Calculated properties

formula	space group	system	method	result	measured
CSe2	Pnma	at 8 GPa	r2SCAN+D3(BJ)	volume 20.1 Å³/atom	-
dhcp cobalt	P63/mmc, #194	spins ferromagnetic	WC	density of states within about 0.4 eV of the Fermi level 1.002 states/eV per atom; spin polarisation near the Fermi level -54.42 %; largest spin moment on one atom 1.610 μB	Co (phase not stated): ordered moment 1.71 μB (for Co, net of 3d and 4s parts, neutron diffraction)
monoclinic C6H7NO3	P21/m, #11	at 3 GPa	r2SCAN+D3(BJ)	computed band gap 3.10 eV	-
Zn3N2	R-3c	-	PET-OMat-S (machine-learned potential)	shear modulus (Hill average) 36.28 GPa; Young's modulus (Hill average) 99.83 GPa; elastic constant C11 227.9 GPa; elastic constant C12 101.2 GPa; elastic constant C13 99.80 GPa; elastic constant C33 164.4 GPa	-
monoclinic HfAu4Ag	C2/m, #12	-	GAM	density of states within about 0.2 eV of the Fermi level 0.477 states/eV per atom	-
Zr2TiPtS8	P2/m	-	rev-vdW-DF2	volume 20.6 Å³/atom	-
tetragonal Co2NiGa	P4/mmm, #123	-	hybrid DFT (HSE06)	lowest optical phonon at the zone centre (negative if imaginary) 156.5 cm⁻¹	-
orthorhombic PdNi2B	Cmcm, #63	-1% biaxial strain in the (001) plane	BLYP	density of states within about 0.2 eV of the Fermi level 0.589 states/eV per atom	-